Simulation summary

Task: estimate the VASP (PBE) result for Pd on Pd(100), at 340 K and 0.001 ML/s.
Answer: terrace migration barrier 0.737 eV, decimal logarithm of the island density per square centimetre 12.60, uncoated seed fraction at a nominal thickness of 1 ML 31.7 % and atoms exchanged into the seed 0.0 %

Task: estimate the VASP (PBE) result for gold deposited at 0.1 monolayers per second on the (100) surface of palladium held at 330 K and −2% strain.
Answer: terrace migration barrier 0.552 eV, total barrier for downward step crossing 0.488 eV, decimal logarithm of the island density per square centimetre 12.54, uncoated seed fraction at a nominal thickness of 1 ML 3.39 % and atoms exchanged into the seed 0.0 %